DFT results

β-Si3N4, (Mg_Si–H_i) defect complex, charge 0, Cs symmetry, local vibrational mode: the 3rd highest of 3 found about its light atoms, mostly of atoms other than the defect's H, in a phonon gap by RPBE at r2SCAN's lattice (remark: its lab check passed, but had no case like this; may lie within the host's longitudinal optical band) -> harmonic frequency 759 cm-1
otherwise H-terminated Si(001)-2×1, band of the bend of CH bonded to C and Si (the 3rd highest in wavenumber of 3 such; one mode per cell) at the reacting site after the step C2H2(g) → C2H2* (at the two atoms of one dimer (bare Si and bare Si)), slab model with a cell area of 2.4 nm² by DFT-PBEsol (remark: the product may have lower forms) -> harmonic vibrational frequency 676 cm-1
hydrogen-terminated germanium (100)-(2×1) with one hydrogen atom at each end of every dimer, band of the antisymmetric C-H stretch of CH3 bonded to N (6 modes per cell) at the reacting site after the step Ge-H* + Hf(NEtMe)4 → Ge-Hf(NEtMe)3* + HNEtMe, slab model with a cell area of 1.3 nm² by DFT-PBEsol (remark: the product may have lower forms) -> harmonic vibrational frequency (intensity-weighted average) 2903 cm-1
SiO2(101) (α-cristobalite, 4.9 single silanols/nm²), band of the rock of SiH3 bonded to O (2 modes per cell) at the reacting site before the step O-SiH3* + H2O → O-SiH2(OH)* + H2 (earlier: SiH3(NiPr2) binds at O-H and loses NiPr2 as HNiPr2), slab model with a cell area of 1.6 nm² by r2SCAN+rVV10 (remark: such values missed their lab check in r2SCAN+rVV10) -> harmonic vibrational frequency (intensity-weighted average) 744 cm-1, harmonic frequency of the deuterated isotopologue (D replacing H) 560 cm-1
(0001)-oriented α-Al2O3 with a hydroxylated surface (15.3 bridging OH sites/nm²), band of the rock of CH3 bonded to N (mixed with the antisymmetric deformation of CH3 bonded to N; the highest in wavenumber of 3 such; one mode per cell) at the reacting site after the step O-H* + SiMe2(NMe2)2 → O-SiMe2(NMe2)* + HNMe2, slab model with a cell area of 1.4 nm² by rev-vdW-DF2 (remark: such values missed their lab check in r2SCAN+rVV10; the product may have lower forms) -> harmonic vibrational frequency 1252 cm-1
4H-SiC, (C_i–H_i) defect complex, 4H polytype, charge 0, Cs symmetry, local vibrational mode: the 2nd highest of 7, a bend or wag of H across its bond to C by HSE06 at r2SCAN's lattice -> harmonic frequency 1475 cm-1
gaseous GaBr3, name: gallium tribromide by ωB97X-D3(BJ) -> mode 1 harmonic frequency (6 modes sorted low to high) 83 cm-1, mode 2 harmonic frequency (6 modes sorted low to high) 83 cm-1, mode 3 harmonic frequency (6 modes sorted low to high) 114 cm-1, mode 4 harmonic frequency (6 modes sorted low to high) 240 cm-1, mode 5 harmonic frequency (6 modes sorted low to high) 368 cm-1, mode 6 harmonic frequency (6 modes sorted low to high) 369 cm-1